First-principles data

Calculations on AtLaLi<sub>2</sub>O<sub>6</sub> in No. 148 with r2SCAN shifted to the HSE06 gap yield a n<sub>o</sub>(589 nm) of 2.01 and a refractive index n<sub>c</sub> at 589 nm of 2.05.
With r2SCAN, we obtain for MnPt<sub>4</sub>Zn<sub>5</sub> in No. 51 a density of electronic states at ε<sub>F</sub> of 0.33 per eV per atom.
Calculations on C<sub>16</sub>H<sub>18</sub>Cu<sub>4</sub>I<sub>4</sub>N<sub>6</sub> in No. 2 with r2SCAN+rVV10 yield an effective mass of electrons at an angle of 5° to the crystallographic a axis of 7.4 m_e and a conduction-band effective mass at 2° to the b direction of 9.2 m_e.
Calculations on As<sub>3</sub>CuO<sub>8</sub> in No. 12 with r2SCAN yield an E_above_hull of 100 meV/atom, a cohesive energy E<sub>c</sub> of 4.01 eV atom⁻¹ and a density of 4.37 g/cm^3.